According to MACE-MPA-0 (machine-learned potential), TaSnSi4CGe5 (space group #146) (remark: without LO-TO splitting) has a maximum zone-center phonon frequency (no LO-TO splitting) of 694 cm^-1.

At the PBEsol+DMFT level, NbMoInC (space group #164) shows a maximum long-time d-shell magnetic moment in the paramagnetic phase of 0.102 Bohr magnetons, a largest instantaneous d-shell magnetic moment of 1.755 Bohr magnetons and a mass enhancement m*/m of 1.092.

According to PBE0, CuBiO2 (space group #11) has a theoretical min. direct gap of 2.915 eV.

At the PBEsol level, Ba2CuO2F2 (space group #139) shows an electronic DOS in a window of about ±0.2 eV centered on the Fermi energy of 0.106 states/eV per atom.